Calculated properties

InP (indium monophosphide), tungsten-on-indium substitution (W_In), ground-state configuration in each charge state
functional: DD-r2SCAN
isotropic elastic dipole in charge state 0 (positive for lattice expansion): -4.3 eV

cubic tantalum(IV) carbide, iridium-on-tantalum substitution (Ir_Ta)
functional: PBEsol
remark: not checked against measurements
isotropic elastic dipole (positive for lattice expansion): -1.9 eV